compound & symmetry & system & method & result \\
\hline
LiBa2LuSi2(100) surface & Pccm, orthorhombic & - & r2SCAN+rVV10 & E_surf 0.43 J/m2 \\
full-Heusler YPd2Sb & - & compare: mixture & LDA against the same mixture & ΔE_LDA vs. competing-phase mixture 98 meV per atom \\